Calculated properties

* Si, Au–C defect pair (Au(Si)–C(i)), charge 0, spin 3/2, about Cs symmetry, nucleus: Au with 5 Si at 2.48 to 2.64 Å, part of the defect, 3.57 Å from the atom with the most spin: PBEsol on HSE06 geometries (remark: a state with opposed spins is lower; the ground state is unsure; not a gapped ground state in this method) net unpaired spin inside the atomic Voronoi polyhedron 0.243 electrons